Computed values

At the DFT (PBEsol) level, Ba<sub>2</sub>SrSn<sub>2</sub>Sb<sub>4</sub> (space group C2/m) shows a min. optical phonon freq. at Γ (imag. as negative) of 36.96 1/cm.

According to DFT (r2SCAN), a neutral missing copper atom in Ca<sub>3</sub>Cu<sub>2</sub>Ni<sub>2</sub>As<sub>4</sub> (space group P-3m1) (33 atoms per supercell) has an avg. 1NN radial relaxation around the defect (+ outward, − inward) of -0.033 angstrom and a largest atomic shift in the host crystal of 0.109 angstrom.

At the DFT (PBEsol) level, the (0001) surface of RbMo3Se3 (space group P63/m) (11.2 Å film) shows a surface energy per unit area of 0.94 J m-2.

According to DFT (LDA), a bismuth atom occupying a titanium lattice site in Ti<sub>3</sub>AlC (space group R-3m) (1 of 21 replaced) has an electronic DOS in a window of about ±0.4 eV centered on the Fermi energy of 0.790 states/eV per atom.

At the DFT (r2SCAN) level, KNaEuNbO5 (space group P4/nmm) shows a maximum site-projected spin moment of 5.898 μ_B.

At the DFT (PBEsol) level, LuGaC (space group P2<sub>1</sub>/m) shows a Θ<sub>D</sub> (elastic) of 403.2 K.

In experiments on AgInSe2 (I-42d), the band gap is 1.2 eV. According to hybrid DFT (HSE06), AgInSe2 (space group R-3m) has a theoretical widest gap in the density of states around E<sub>F</sub> of 0.222 eV and a theoretical energy gap between occupied and unoccupied states of 0.222 eV.

According to r²SCAN+rVV10, an antimony atom occupying a bismuth lattice site in Sc<sub>2</sub>PBi (space group P6<sub>3</sub>/mmc) (1 of 8 replaced) has a ΔE<sub>sub</sub> of -0.54 eV.

At the DFT (r2SCAN) level, MgScPd<sub>4</sub>Ga<sub>2</sub> (10-10) (space group R-3m) (film 3.8 angstroms in thickness) shows an electronic DOS in a window of about ±0.2 eV centered on the Fermi energy of 0.429 states/eV per atom.

At the DFT (r2SCAN) level, WMoRh2 (space group I4/mmm) shows an electronic DOS in a window of about ±0.4 eV centered on the Fermi energy of 0.556 states/eV per atom.

According to SCAN, a neutral calcium-on-bismuth antisite defect in Ca<sub>2</sub>GaBi<sub>4</sub> (space group I4/mmm) (28 atoms per supercell) has an electronic DOS in a window of about ±0.4 eV centered on the Fermi energy of 0.388 states/eV per atom.

According to DFT (r2SCAN), an iron atom occupying a ruthenium lattice site in Sc<sub>2</sub>RuAgC (space group P4/mmm) (1 of 6 replaced) has an electronic DOS in a window of about ±0.4 eV centered on the Fermi energy of 0.505 states/eV per atom, a spin polarization P close to the Fermi level of -5.89 %, a M<sub>tot</sub> per cell of 0.953 μ_B and a maximum site-projected spin moment of 1.739 μ_B.

According to DFT (PBEsol), a molybdenum atom occupying a titanium lattice site in Ti<sub>2</sub>TaNbCo<sub>12</sub> (space group P4/mmm) (1 of 4 replaced) has a ΔE<sub>sub</sub> of 0.72 eV.

According to rigid-ion Morse (force field), Al<sub>4</sub>Zr<sub>2</sub>TiO<sub>12</sub> (space group R-3) has a Θ<sub>D</sub> (elastic) of 795.1 K.

At the PBEsol+DMFT level, Pd substituting for Hf in HfGeO4 (space group I41/a) (1 in 8) shows a maximum PM-phase persistent d-shell moment of 0.000 μ_B and a max. instantaneous d moment of 1.111 μ_B.

At the r²SCAN+rVV10 level, Ta4ZnGaC2 (space group P-6m2) shows an electronic DOS in a window of about ±0.4 eV centered on the Fermi energy of 0.348 states/eV per atom.

At the r²SCAN+rVV10 level, a neutral Nb-on-W antisite (site 3 of 3) in NbW3S3Se5 (space group P3m1) (36-atom cell) shows an electronic DOS in a window of about ±0.4 eV centered on the Fermi energy of 0.335 states/eV per atom.

According to hybrid DFT (HSE06), Hg-site Re in stannite-type Cu2HgSnTe4 (substituted fraction x = 1/4) (remark: doubtful: the moment doesn't fit the electron count, so bands are partly filled on this k-mesh) has a theoretical energy gap between occupied and unoccupied states of 0.000 eV, a M<sub>tot</sub> per cell of 0.765 μ_B and a maximum site-projected spin moment of 0.623 μ_B.

Experiment gives Sn (I41/amd) a mean surface energy of 0.685 J/m² (in Sn vapour, wire stretching). At the hybrid DFT (HSE06) level, hcp tin (0001) (film 10.6 angstroms in thickness) (remark: doubtful: it includes the strain energy of another functional's geometry) shows a surface energy per unit area of 0.35 J m-2.

According to DFT (r2SCAN), a neutral missing barium atom (next to 2 Se and 4 Te) in Ba<sub>4</sub>SeTe<sub>3</sub> (space group Cmmm) (32 atoms per supercell) (remark: doubtful: the moment doesn't fit the electron count, so bands are partly filled on this k-mesh) has a M<sub>tot</sub> per cell of 1.5 μ_B and a maximum site-projected spin moment of 0.406 μ_B.

At the hybrid DFT (HSE06) level, Ir<sub>5</sub>Rh<sub>4</sub>Co (space group P4/mmm) shows a net spin moment of 0.21 μB per atom.

According to r²SCAN+D3(BJ), a 2D sheet of Sc<sub>2</sub>S<sub>2</sub>BrI (space group Pmm2) (1 ML) has a direction-averaged hole mass m<sub>h</sub> (harmonic mean) of 0.371 m_e.

According to PET-OMat-S (machine-learned potential), sodium nickelate (110) (space group P2<sub>1</sub>/c) (film 11.7 angstroms in thickness) has a surface energy per unit area of 1.18 J m-2.

At the DFT (LDA) level, Mg<sub>4</sub>PbSe<sub>5</sub> (space group Imm2) (remark: doubtful: it includes the strain energy of another functional's geometry) shows a formation energy of -1.01 eV atom⁻¹.

According to DFT (r2SCAN), Sc<sub>2</sub>Rh<sub>4</sub>ZnSn (10-10) (space group R-3m) (film 6.4 angstroms in thickness) has an electronic DOS in a window of about ±0.2 eV centered on the Fermi energy of 0.453 states/eV per atom.

According to PBE0, an antimony atom occupying a magnesium lattice site in SrMg<sub>2</sub>H<sub>6</sub> (space group P4/mmm) (1 of 8 replaced) has a theoretical widest gap in the density of states around E<sub>F</sub> of 1.915 eV, a theoretical energy gap between occupied and unoccupied states of 1.735 eV, a M<sub>tot</sub> per cell of 1 μ_B and a maximum site-projected spin moment of 0.443 μ_B.

At the DFT (PBEsol) level, a (110)-oriented film of Ti<sub>3</sub>WRu<sub>2</sub> (~9 Å thick, outermost Ru replaced by Co) shows a mean nearest-neighbour (NN) spacing of 2.512 angstrom, a thickness between the outermost atoms of 6.410 angstrom and a nearest-neighbour separation between a substitutional atom and the host film of 2.395 angstrom.

At the hybrid DFT (HSE06) level, MgHgZn<sub>2</sub>S<sub>4</sub> (11-20) (space group R3m) (film 7.8 angstroms in thickness) shows a theoretical bandgap of 2.90 eV.

At the hybrid DFT (HSE06) level, RbHg<sub>2</sub>InTe<sub>4</sub> (010) (space group I222) (film 8.8 angstroms in thickness) shows an electron affinity (EA) of 3.36 eV.

According to DFT (r2SCAN), Nb<sub>2</sub>Ru<sub>2</sub>CN (space group Imma) (remark: doubtful) has an alloy formation enthalpy from the P4/nmm parent compounds NbRuN and NbRuC of 0.640 meV per atom.

Measurements on AlSb (zincblende, F-43m) find a work function of 4.86 eV. At the DFT (r2SCAN) level, aluminum antimonide (010) (space group Cm) (film 8.0 angstroms in thickness) shows a work function φ of 4.48 eV.

According to DFT (PBEsol), TiNbAl<sub>6</sub> (010) (space group C2/m) (film 5.7 angstroms in thickness) has an electronic DOS in a window of about ±0.2 eV centered on the Fermi energy of 0.787 states/eV per atom.